First-principles data

According to HSE06 on r2SCAN+rVV10 geometries, perovskite SrTiO3 with 2 Ca for Sr and 2 Zr for Ti in 8 formula units (one quasi-random cell, stress-free) (remark: not checked against measurements; the perovskite cell's tilts and polarity may come from its cation order) has an energy measured from the phase-separated perovskites 0.75 SrTiO3 + 0.25 CaZrO3 of 104.6 meV per formula unit.